- Ga2PdMn (space group P4/mmm): DFT-HSE06 (remark: doubtful: it includes the strain energy of another functional's geometry) enthalpy of formation -0.34 eV/atom
- Ag8Zn2Ga, (001) film, about 12 Å thick (on the ordered crystal's own axes), with Mg for the outermost Ag: DFT-PBEsol mean nearest-neighbor separation 2.690 angstrom, distance between the outermost atomic planes 11.51 angstrom, substituent–host NN distance in the slab 2.738 angstrom
- LaKS2 (11-20) (space group R-3m), 4.2 Å film: HSE12s ionization energy 5.45 eV
- B3N2P (space group C222), neutral N vacancy (site 3 of 3), 24-atom cell, from the pure elements: r²SCAN+D4 E_form 4.58 eV
- Ti2NbTe6 (space group C2/m): DFT-HSE06 (remark: doubtful: it includes the strain energy of another functional's geometry) enthalpy of formation -0.71 eV/atom
- In2Al2BAs2P3 (space group Cm): DFT-HSE06 avg. NN distance (P) 2.115 angstrom, avg. NN distance (As) 2.339 angstrom
- CdY5 (space group P4/mmm): PET-MAD-S 1.6 (machine-learned potential) single-crystal elastic constant C44 31.00 GPa, Voigt-Reuss-Hill Poisson ratio ν_VRH 0.288, longitudinal acoustic velocity (polycrystalline average) 3.692 km/s, transverse sound velocity vt of the polycrystalline aggregate 2.015 km/s, Debye characteristic temperature from elastic data 212.9 K
- Sn6Se4S (space group C2): PET-OMAD-S (machine-learned potential) (remark: doubtful: the cell and its end members may not have kept one structure) ΔE_mix vs. C2/m Sn6S5 and C2/m Sn6Se5 0.033 meV/atom
- orthorhombic LaTiO3 (space group Pnma): DFT-HSE06 density of states within about 0.4 eV of the Fermi energy 0.305 states/eV per atom
- GeSi4C2 (space group Cm), tin-for-silicon substitution (Sn(Si)) (site 5 of 8), 1 in 24: AM05 (remark: doubtful: it includes the strain energy of another functional's geometry) substitution energy 1.65 eV
- ReSTe (space group I-4m2), ruthenium-for-rhenium substitution (Ru(Re)), 1 in 8: DFT-r2SCAN lattice parameter a 7.159 angstrom, cell parameter along the c axis 10.19 angstrom, average distance from the dopant site to its 3 nearest neighbors 2.373 angstrom, per-atom volume change ΔV/V0 0.320 %
- ZrHf5S3 (space group R3): AM05 density of states within about 0.4 eV of the Fermi energy 0.339 states/eV per atom